Computed values

| Compound | Space group | Functional | Remark | Energy of mixing ΔE_mix (reference states: Ba3SnO and Sr3SnO, both in space group Pm-3m) [meV/atom] |
|---|---|---|---|---|
| Ba2SrSnO | P4/mmm | PBEsol | doubtful: the cell and its end members may not have kept one structure | 18.39 |